Simulation summary

When ordered Sn₀.₆₂₅Ge₀.₃₇₅ (#215) is calculated with SevenNet-0 (machine-learned potential), the isotropic shear modulus μ (Hill approximation) is 11.57 GPa, the isotropic Young's modulus in the Voigt–Reuss–Hill (VRH) scheme is 31.70 GPa, the C11 is 55.08 GPa, the C12 is 33.61 GPa, the C44 is 12.16 GPa and the Poisson's ratio from the Hill-averaged bulk and shear moduli is 0.370.

When Li₆HgO₄ (#137) is calculated with MACE-MPA-0 (machine-learned potential) (remark: doubtful: the cell is unstable against strain in DFT), the isotropic shear modulus μ (Hill approximation) is 27.80 GPa, the isotropic Young's modulus in the Voigt–Reuss–Hill (VRH) scheme is 74.18 GPa, the C11 is 113.1 GPa, the C12 is 72.15 GPa, the C13 is 37.42 GPa and the C33 is 150.4 GPa.

We ran PET-MAD-S 1.6 (machine-learned potential) on BePbAs₂ (#160) and found that its isotropic shear modulus μ (Hill approximation) is 34.39 GPa, its isotropic Young's modulus in the Voigt–Reuss–Hill (VRH) scheme is 85.89 GPa, its C11 is 105.4 GPa, its C12 is 29.91 GPa, its C13 is 29.73 GPa and its C33 is 124.4 GPa.

We ran PET-MAD-S 1.6 (machine-learned potential) on ordered AlAs₀.₅Sb₀.₅ (#160) and found that its isotropic shear modulus μ (Hill approximation) is 31.95 GPa, its isotropic Young's modulus in the Voigt–Reuss–Hill (VRH) scheme is 80.89 GPa, its C11 is 103.1 GPa, its C12 is 35.69 GPa, its C13 is 30.87 GPa and its C33 is 118.2 GPa.

We ran PET-MAD-S 1.6 (machine-learned potential) on InAl₂P₃ (#156) and found that its isotropic shear modulus μ (Hill approximation) is 39.58 GPa, its isotropic Young's modulus in the Voigt–Reuss–Hill (VRH) scheme is 100.8 GPa, its C11 is 134.2 GPa, its C12 is 47.76 GPa, its C13 is 38.85 GPa and its C33 is 148.2 GPa.

When Mg2TiGeO6 (R3) is calculated with PET-OMat-S (machine-learned potential), the isotropic shear modulus μ (Hill approximation) is 81.90 GPa, the isotropic Young's modulus in the Voigt–Reuss–Hill (VRH) scheme is 210.2 GPa, the C11 is 310.8 GPa, the C12 is 130.0 GPa, the C13 is 85.97 GPa and the C33 is 247.4 GPa.

We ran MACE-MPA-0 (machine-learned potential) on Ag₂Ni₃ (#166) and found that its isotropic shear modulus μ (Hill approximation) is 45.23 GPa, its isotropic Young's modulus in the Voigt–Reuss–Hill (VRH) scheme is 122.1 GPa, its C11 is 229.8 GPa, its C12 is 112.6 GPa, its C13 is 80.61 GPa and its C33 is 212.2 GPa.

When SrY₂CoO₅ (#71) is calculated with PET-OMat-S (machine-learned potential), the isotropic shear modulus μ (Hill approximation) is 54.25 GPa, the isotropic Young's modulus in the Voigt–Reuss–Hill (VRH) scheme is 139.9 GPa, the Poisson's ratio from the Hill-averaged bulk and shear moduli is 0.290, the v_L (polycrystal) is 5.779 km s⁻¹, the speed of sound (shear waves, polycrystal) is 3.144 km s⁻¹ and the elastic-constant Debye temperature T_D is 437.5 K.

When MgCaAl₄O₈ (#216) is calculated with MACE-MPA-0 (machine-learned potential), the isotropic shear modulus μ (Hill approximation) is 63.24 GPa, the isotropic Young's modulus in the Voigt–Reuss–Hill (VRH) scheme is 168.5 GPa, the C11 is 212.5 GPa, the C12 is 144.8 GPa, the C44 is 95.90 GPa and the Poisson's ratio from the Hill-averaged bulk and shear moduli is 0.332.

We ran PET-OMat-S (machine-learned potential) on Cd₃In (#221) (cell parameters taken from Ag₃In) and found that its isotropic shear modulus μ (Hill approximation) is 25.77 GPa, its isotropic Young's modulus in the Voigt–Reuss–Hill (VRH) scheme is 72.62 GPa, its C11 is 174.3 GPa, its C12 is 112.2 GPa, its C44 is 22.76 GPa and its Poisson's ratio from the Hill-averaged bulk and shear moduli is 0.409.

When ordered NaTa₀.₅Nb₀.₅O₃ (#123) is calculated with DFT (PBE), the isotropic shear modulus μ (Hill approximation) is 107.6 GPa, the isotropic Young's modulus in the Voigt–Reuss–Hill (VRH) scheme is 271.2 GPa, the C11 is 323.6 GPa, the C12 is 169.6 GPa and the C13 is 71.14 GPa.

When AlAs (F-43m) is measured, the shear modulus is 42.4 GPa and the Young's modulus is 116 GPa. We ran GFN1-xTB (tight binding) on wurtzite aluminum arsenide (#186) and found that its isotropic shear modulus μ (Hill approximation) is 27.42 GPa, its isotropic Young's modulus in the Voigt–Reuss–Hill (VRH) scheme is 72.38 GPa and its total energy with respect to the P63/mmc structure is 40.80 meV atom⁻¹.